crystal & space group & system & theory & remark & result \\
\hline
Cu & Fm-3m & free-standing 0.61 nm diameter [100] nanowire, 9 atoms per repeat & r2SCAN meta-GGA & - & mean change in bond length after relaxation, relative to the as-cut structure -2.1 %; greatest width of the nanowire between atomic centres 4.8 Å \\
free-standing porous graphene (ten atoms of two edge-sharing hexagons removed, all 8 rim atoms singly H-terminated) with one NH$_{3}$ molecule on it & - & - & r2SCAN+rVV10 & r2SCAN+rVV10 missed its lab check on the few such cases measured & transition-state energy E$_{TS}$ for crossing the membrane, relative to the free gas 0.083 eV; E$_{ads}$ (physisorption, negative = bound) -0.350 eV; energy difference between the permeation transition state and the physisorbed state 0.43 eV \\
Mo & Im-3m & free-standing 2.9 nm thick (110) film, 13 atomic layers, 300 K, current along [1-1-1] & PBEsol + non-self-consistent spin-orbit coupling on rescaled r2SCAN geometries & not checked against measurements & width-normalized ballistic conductance at ΔE$_{F}$ = -0.2 eV 45.4 G₀/nm; width-normalized ballistic conductance at ΔE$_{F}$ = -0.1 eV 47.0 G₀/nm; width-normalized ballistic conductance at ΔE$_{F}$ = +0.1 eV 51.6 G₀/nm; width-normalized ballistic conductance at ΔE$_{F}$ = +0.2 eV 55.5 G₀/nm \\
hexafluoroacetylacetone (enol) adsorbed on Ru(0001), with a quarter layer of O in hcp hollows (2×2) & - & associative (non-dissociative) adsorption at 0.99 nm⁻² & rev-vdW-DF2 & not checked against measurements & electronic adsorption energy ΔE$_{ads}$, exothermic negative -1.06 eV \\